Calculated properties

| compound | symmetry | system | theory | formation enthalpy [eV/atom] | experiment |
|---|---|---|---|---|---|
| Ni$_2$O$_3$ (dinickel trioxide) | R$\bar{3}$c, No. 167 | - | r2SCAN+U+rVV10 | -0.9 | Ni2O3 (phase not stated): formation enthalpy = -489.5 kJ/mol |
| MnFeHfN$_3$ | P2$_1$/m, No. 11 | - | DFT-r2SCAN | -0.9 | - |
| spinel CdCr2S4 | Fd-3m | - | DFT-r2SCAN | -1.0 | - |
| LaCuSiTe$_4$ | P4/nbm, No. 125 | - | HSE06+D3 | -0.7 | - |
| CrRe$_2$IrPd$_2$ | Ima2, No. 46 | - | DFT-r2SCAN | 0.0 | - |
| NbMoAs$_2$ | P2$_1$/m, No. 11 | - | DFT-r2SCAN | -0.5 | - |
| FeF3 | I-4 | - | r2SCAN+U | -2.4 | FeF3 (D0_12, R-3c): formation enthalpy = -1041.8 kJ/mol (298 K) |
| Ba$_2$WS$_5$ | Cmcm, No. 63 | - | DFT-r2SCAN | -1.5 | - |
| Fe$_4$CoBe$_{20}$Al$_5$ | I$\bar{4}$, No. 82 | - | DFT-PBEsol | -0.3 | - |
| PtSb$_2$S$_4$ | C2/m, No. 12 | - | r2SCAN+rVV10 | -0.3 | - |
| Bi$_4$Sb$_2$Se$_9$ | P$\bar{3}$m1, No. 164 | spin-paired calculation | r2SCAN+rVV10 | -0.4 | - |
| BaTa$_3$Zn$_5$ | P2/c, No. 13 | - | DFT-r2SCAN | -0.1 | - |